Calculated properties

formula & symmetry & case & functional & remark & result \\
\hline
I loss from SiClI$_2$* to give SiClI* and I* on Si-terminated C49-TiSi$_2$(021) (a axis shortest, b axis longest) & - & - & harmonic transition-state theory on r²SCAN+rVV10//rev-vdW-DF2 & the same calculation in rev-vdW-DF2 missed its lab check on barriers; the surface itself rearranges; an adsorbate has partly split; further bonds break past the saddle & log10 of the forward rate constant in s⁻¹ at 200 °C 11.1; log10 of the forward rate constant in s⁻¹ at 300 °C 11.3; log10 of the forward rate constant in s⁻¹ at 400 °C 11.5 \\
α-quartz silicon dioxide & - & substitutional iridium impurity at the silicon site, charge -2, spin 1/2, about C1 symmetry, nucleus: O with 1 Si at 1.58 Å and 1 Ir at 2.05 Å, part of the defect, 2.05 Å from the atom with the most spin & r²SCAN on HSE06 geometries & the sign means little, as η is near 1 & e²qQ/h for ¹⁷O -3.65 MHz \\
gas-phase TS for protolytic formation of Ni(CH$_2$CHCH$_2$)(CH$_3$CH$_2$O) from Ni(CH$_2$CHCH$_2$)$_2$ and CH$_3$CH$_2$OH with release of CH$_3$CHCH$_2$ & - & reaction path with 2S+1 = 1 & ωB97X-D3(BJ) & - & forming H–C bond length 1.35 Å; Mayer bond order (MBO) of the H–C bond being formed 0.57 \\
a 6-atom Fe cluster on a free monolayer of MoS2, with one top S in 16 missing & - & lowest form found, unreacted with the surface & rev-vdW-DF2 & the same calculation in r2SCAN+rVV10 missed its lab check; each separated part has a vacancy of its own & E$_b$ = [n E$_{adatom}$/slab − E$_{cluster}$/slab − (n − 1) E$_{slab}$]/n -0.17 eV; single-atom removal energy, referenced to an isolated adatom on the surface -0.25 eV \\
a-InGaZnO (In:Ga:Zn = 1:4:1) & - & O atom (neighbours Ga at 1.91 Å (which has 5 O), Ga at 1.97 Å (6 O), Ga at 2.02 Å (5 O), Zn at 2.17 Å (5 O)), quenched sample no. 7, free of defects & r²SCAN ΔSCF & not checked against measurements; a learned potential made the glass & O 1s core-level binding energy shift relative to the O average in the defect-free film -0.67 eV \\
zinc-blende ZnS & F-43m & vacancy of Zn, net spin 1 μB at charge +1 and 0 μB at charge 0 & r²SCAN & the spin is unsure; one charge would lose its carrier to a band; such barriers missed their lab check, and real ones can be far lower & classical activation energy for hole capture at charge 0, from the CC diagram 0.06 eV \\
OH⁻-induced Si-O bond cleavage of the Si(CH$_2$OH)(OH)$_2$-OSiH$_3$ cluster (low-k film or silane monolayer model) in aqueous solution & - & 3 additional explicit water molecules, 1 M etchant, associative mechanism & ωB97M-V/C-PCM//B3LYP-D4 & this method missed its lab check & Gibbs free energy of activation ΔG‡ at 25 °C for the greatest climb from the reactants or any previously reached minimum 46.7 kJ mol⁻¹; log₁₀(k$_{TST}$/s⁻¹) per bond (25 °C, [etchant] = 1 M) 4.6 \\
GeSe$_2$ (amorphous) & - & reaction Ge-Se + H2O → Ge-OH + H-Se of one molecule with one Ge-Se bond, a single typical 2.36 Å bond between the attacked Ge (bound to 4 Se) and the leaving Se (bound to 2 Ge, bond angle 95°) & r²SCAN+rVV10 & a learned potential made the glass; a higher saddle may lie on the way & zero-point correction to E$_{TS}$, with the free gas and the empty glass as reference -0.06 eV \\
CH$_3$CH$_2$OH* → CH$_3$CHOH* + H* on Mo(110) already carrying 2.7 × 10¹⁴ CH$_2$CHCH$_2$/cm² & - & 1.12 nm² surface supercell & rev-vdW-DF2 & not checked against measurements & reaction energy relative to isolated adsorbed species, without coadsorbate interactions -0.30 eV \\
dimerized Ge(100) (2×1) with a monolayer of H, one on each dimer atom & - & F atom (bonded to Ge of the surface; accepting an H bond from F) of reacted F2 (split into HF (with H from the slab, with no bond to the surface) and F (on Ge)), surface coverage 0.78 nm⁻² & HSE06 ΔSCF on r²SCAN+rVV10 geometries & other products may be lower & E$_B$(F 1s) (adsorbate-free surface E$_{vac}$ = 0, calibrated to one experimental line) 689.30 eV \\
non-crystalline In-Ga oxide of metal composition In:Ga = 2:1 & - & O atom (bonded to 2 In and 1 Ga at 1.87 to 2.29 Å), quenched sample no. 8, free of defects & HSE06 on r²SCAN geometries & such values missed their lab check; a learned potential made the glass & ¹⁷O quadrupole coupling constant (C_Q) 4.62 MHz \\
Rh(111) (clean surface) & - & C atom (bonded to H and 2 C, and to Rh of the surface; one of 4 alike) of intact adsorbed RuCp2, surface coverage 1.01 nm⁻² & r²SCAN+rVV10 & partly dissociated, with a bond stretched by over 18%; at best metastable, as a reacted form is lower & d(C–H) 1.09 Å; lower end of the C–C bond-length range 1.47 Å; longest C–C bond 1.48 Å; C(adsorbate)-Rh(surface) bond distance 2.06 Å; height above the topmost non-hydrogen atom of the adsorbate-free surface 2.0 Å \\
β-trisilicon tetranitride & - & substitutional hafnium impurity at the silicon site neighboring a substitutional carbon impurity at the silicon site, charge -3, spin 1/2, about C1 symmetry, nucleus: C with 2 N at 1.38 to 1.42 Å and 1 Si at 1.93 Å, part of the defect and with the most spin & HSE06 & - & A$_{iso}$(¹³C) 78.1 MHz; axial component b of the carbon-13 hyperfine tensor (A∥ = a + 2b) 54.8 MHz; N↑ − N↓ in the atom's Voronoi cell 0.520 electrons; s-projected spin magnetization within the atom's PAW sphere 0.020 electrons; local p-channel spin population (PAW-sphere projection) 0.283 electrons \\
fluorinated hexagonal La$_2$O$_3$(0001) with F in a reconstructed form, loaded with 6.7 HF molecules per nm² & - & surface unit cell of 1.20 nm² & rev-vdW-DF2//r²SCAN+rVV10 & a rebuilt layer, which a real surface needn't reach & E$_{vac}$(modified) − E$_{vac}$(unmodified), each relative to the potential deep in the slab -0.10 eV \\
the reaction ScCp3(g) + 5/4 SiH3Cl(g) → ScSi(s) + 3 CpH(g) + 1/4 SiHCl3(g) + 1/2 HCl(g) & - & - & CCSD(T) with measured sublimation enthalpies and rev-vdW-DF2's formation energy of the solid & - & ΔH_298K for the reaction 1.97 eV \\
Sn on Ga's site near the interface of amorphous Al2O3 on β-Ga2O3(-201) & - & 0.5 Å deep, β-Ga$_2$O$_3$ side of interface 1 & TASK & one site in one model; shallow levels aren't counted & ground-state charge q at the p-type limit (E$_F$ = VBM) of β-Ga$_2$O$_3$ 1 e; stable defect charge with Fermi energy at the conduction band bottom of β-Ga$_2$O$_3$ -1 e \\
gaseous BMe(NEtMe) & - & name: (ethylmethylamido)(methyl)boron & binary-encounter-Bethe (BEB) theory on G0W0 levels//ωB97X-D3(BJ) & not checked against measurements & total electron impact ionisation cross-section at 50 eV 15.9 Å²; total electron impact ionisation cross-section at 70 eV 16.7 Å²; total electron impact ionisation cross-section at 100 eV 16.1 Å²; total electron impact ionisation cross-section at 200 eV 12.6 Å²; total electron impact ionisation cross-section at 500 eV 7.34 Å²; total electron impact ionisation cross-section at 1000 eV 4.43 Å² \\
m-zirconium oxide & - & interstitial nitrogen atom, total spin moment of 0 μB in the +3 charge state and 1 μB in the +2 charge state & HSE06 & - & (2+/3+) triple donor level above the valence band 1.20 eV; (2+/3+) triple donor level below the conduction band 4.09 eV \\
hydroxylated α-Al$_2$O$_3$(0001) slab bearing 15.3 bridging OH per square nanometer of surface & - & band of the antisymmetric C-H stretch of CH3 bonded to N (the lower in wavenumber of 2 such; 2 modes per cell) at the reacting site before the step O-H* + O-SiMe2(NMe2)* → (O)2SiMe2* + HNMe2 (earlier: SiMe2(NMe2)2 binds at O-H and loses NMe2 as HNMe2), 1.4 nm² supercell & r²SCAN+rVV10 & such values missed their lab check in r2SCAN+rVV10 & lower end of the band's harmonic frequency range 2985 cm-1; position of the band's highest-lying mode in the harmonic approximation 2996 cm-1 \\
4H-SiC (P63mc) doped with thallium to 3.0×10²¹ cm⁻³ (6.25% of the silicon sites) & - & periodic supercell, dopant charge state q = 0, h site next to 4 C, undoped r2SCAN cell parameters, site point group 3m, SOC not included & LAK on r²SCAN geometries & not checked against measurements; another form is close in energy, and other methods may prefer it; its carriers are neither clearly free nor bound; the valence band edge is ill-defined & shift of the lowest majority-spin VBM-derived level upon doping -0.290 eV; majority-spin VB edge spectral weight in the lowest split component 61 %; energy shift on doping of the second-lowest component of the split valence band maximum in the majority-spin channel 0.694 eV; spectral weight of the second-lowest VBM-derived level (majority spin) 28 % \\
isolated bismuth adatom on Ru(0001) at full hydrogen coverage of the fcc hollows & - & - & RPBE & the same calculation in r2SCAN+rVV10 missed its lab check on metal adatoms & E$_{ads}$ (vs. isolated atom, negative = bound) -2.273 eV \\
cubic indium sesquioxide & - & substitutional zinc impurity at the indium site neighboring a substitutional silicon impurity at the indium site, charge +1, spin 1/2, on the In site with 6 O at a mean 2.19 Å and the In site with 6 O at a mean 2.19 Å, about C1 symmetry, nucleus: In with 6 O at 2.12 to 2.33 Å, 2.12 Å from the atom with the most spin & HSE06 & a lower, rearranged state exists; the isotropic part lacks core polarization & isotropic part of the ¹¹⁵In hyperfine interaction -142 MHz; anisotropic ¹¹⁵In hyperfine interaction constant b (A∥ = a + 2b) -4.60 MHz \\
Ta$_2$Si (ditantalum silicide) & I4/mcm & isolated 0.78 nm thick (101) slab, 12-atomic-layer slab, both surfaces Ta-terminated, unrelaxed spacing of 0.34 Å to the subsurface Si layer, T = 300 K, transport along [010] & RPBE on rescaled r²SCAN geometries & not checked against measurements & ballistic Landauer conductance per unit width at μ − E$_F$ = -0.2 eV 3.68 G₀/nm; ballistic Landauer conductance per unit width at μ − E$_F$ = -0.1 eV 4.03 G₀/nm; ballistic Landauer conductance per unit width at μ − E$_F$ = +0.1 eV 3.73 G₀/nm; ballistic Landauer conductance per unit width at μ − E$_F$ = +0.2 eV 3.90 G₀/nm \\
C at an interstitial site near the interface between (1$\bar{1}$00)-oriented 4H-SiC and its SiO$_2$ overlayer & - & in 4H-SiC at 6.2 Å from interface 2, charge-dependent bonding: 1 C + 2 Si (+2), 4 Si (-2) & HISS & one site in one model; the defect moves or rebonds away from this site; its depth differs with its charge; the same calculation in HSE06 missed its lab check & effective correlation energy U_eff at charge state -1 0.46 eV \\